Simulation summary

| crystal | case | method | remark | result |
|---|---|---|---|---|
| amorphous HfO2 surface model (OH coverage = 6.7 nm⁻²) | band of the symmetric Hf-O stretch of OH bonded to two Hf (2 modes per cell) at the reacting site after the step O-H* + HfCl4 → O-HfCl3* + HCl, 1.2 nm² cell | PBEsol | one small patch, and a learned potential made the glass; the product may have lower forms | mean internuclear distance r of the bonds taking part in the stretch 2.128 Å |
| adsorbate-free Ru(0001) | band of the antisymmetric C-H stretch of CH2 bonded to C and three Ru (one mode per cell) at the reacting site after the step ZnEt2 → ZnEt* + Et*, 1.0 nm² cell | rev-vdW-DF2 | the product may have lower forms | mean internuclear distance r of the bonds taking part in the stretch 1.164 Å |
| (101) surface of α-cristobalite SiO2 with 4.9 Q³ silanols/nm² | band of the antisymmetric C-H stretch of CH3 bonded to N (the lower in wavenumber of 2 such; 5 modes per cell) at the reacting site after the step B-O-H* + Hf(NMe2)4 → B-O-Hf(NMe2)3* + HNMe2 (earlier: BCl3 binds at O-H and loses Cl as HCl, then H2O replaces the grafted group's Cl with OH, releasing HCl (twice)), 1.6 nm² cell | r²SCAN+rVV10 | the product may have lower forms | mean internuclear distance r of the bonds taking part in the stretch 1.101 Å; longitudinal interatomic force constant (Cartesian IFC) of the bond 27.4 eV/Å² |
| β-Si3N4(0001) with NH2 and NH coverages of 6.0 and 6.0 nm⁻² | band of the antisymmetric Mo-Cl stretch of Cl bonded to Mo (one mode per cell) at the reacting site after the step N-MoCl4* + NH3 → N-MoCl3(NH2)* + HCl (earlier: MoCl5 binds at N-H and loses Cl as HCl; one surface proton had also moved), 1.5 nm² cell | PBEsol | the product may have lower forms | mean internuclear distance r of the bonds taking part in the stretch 2.357 Å |
| otherwise H-passivated (110) surface of Si | band of the symmetric B-H stretch of BH2 bonded to Ge (one mode per cell) at the reacting site after the step BH3(g) → BH2* + H* (at two bonded surface atoms (bare Ge and bare Ge)), 1.3 nm² cell | r²SCAN+rVV10 | the product may have lower forms | mean internuclear distance r of the bonds taking part in the stretch 1.192 Å; longitudinal interatomic force constant (Cartesian IFC) of the bond 22.5 eV/Å² |
| adsorbate-free Al(111) | band of the C-C stretch of CH bonded to two C (mixed with the bend of CH bonded to two C; the 3rd highest in wavenumber of 4 such; one mode per cell) at the reacting site after the step RuCp2 → Ru(C5H5)* + C5H5*, 1.1 nm² cell | rev-vdW-DF2 | the product may have lower forms | mean internuclear distance r of the bonds taking part in the stretch 1.423 Å |
| adsorbate-free Mo(110) | band of the C-C stretch of CH bonded to two C, Mo and Pt (mixed with the bend of CH bonded to two C and three Mo; skeletal bend at CH bonded to two C and three Mo; the lower in wavenumber of 2 such; one mode per cell) at the reacting site after the step Pt(MeCp)Me3 → Pt(MeCp)Me2* + Me*, 1.1 nm² cell | r²SCAN+rVV10 | other bonds also changed, which the equation doesn't show; the product may have lower forms | mean internuclear distance r of the bonds taking part in the stretch 1.565 Å; longitudinal interatomic force constant (Cartesian IFC) of the bond 8.2 eV/Å²; contribution of the assigned motion to the band 28 % |
| amorphous InGaZnO4 with 6.9 OH per nm² | band of the Mo-O stretch of O bonded to Mo (the higher in wavenumber of 2 such; one mode per cell) at the reacting site after the step O-H* + O-MoO2Cl* → (O)2MoO2* + HCl (earlier: MoO2Cl2 binds at O-H and loses Cl as HCl), 1.2 nm² cell | r²SCAN+rVV10 | one small patch, and a learned potential made the glass; the product may have lower forms | mean internuclear distance r of the bonds taking part in the stretch 1.693 Å; longitudinal interatomic force constant (Cartesian IFC) of the bond 49.1 eV/Å² |
| Si0.5Ge0.5(100) surface with OH on the dimer Si and H on the dimer Ge, in a zigzag pattern along each row | band of the O-H stretch of weakly hydrogen-bonded OH bonded to Si (2 modes per cell) at the reacting site after the step O-H* + HfCl4 → O-HfCl3* + HCl, 1.2 nm² cell | r²SCAN+rVV10 | one random arrangement of the alloy; the product may have lower forms | mean internuclear distance r of the bonds taking part in the stretch 0.963 Å; longitudinal interatomic force constant (Cartesian IFC) of the bond 48.7 eV/Å²; H···Cl hydrogen bond distance 2.51 Å |